the titanium indium aluminum carbide Ti2InAlC in P4/mmm, No. 123 was studied in DFT-PBEsol (remark: without LO-TO splitting), where its top optical phonon equals 743 cm⁻¹.
Cs2KZrOH5 in I4mm, No. 107 (-1% uniaxial strain parallel to [100]) was studied in DFT-HSE06, where its calculated smallest direct gap equals 3.739 eV.
Within HSE06+D3(BJ), YBiSe2F2 in Pm, No. 6 is found to have a calculated band gap of 2.71 eV.
Within LDA (VWN), WVS2Se2 in P3m1, No. 156 is found to have a net moment of 0.08 μB per atom.
Within DFT-PBEsol, intermetallic ScCu2Ga in P4/mmm, No. 123 is found to have an energy of formation of -0.21 eV per atom.
intermetallic Ca3Sn in Pm-3m, No. 221 was studied in r2SCAN+SOC (remark: doubtful), where its mean Fermi velocity equals 1.734 10⁵ m/s.
Within DFT-r2SCAN, intermetallic TaMo5Rh2 in P-4m2, No. 115 is found to have a volume of 15.5 Å³ per atom.
Be2SSe in P-4m2, No. 115 (at p = 1.5 GPa) was studied in DFT-HSE06 (remark: without LO-TO splitting), where its top optical phonon equals 653 cm⁻¹.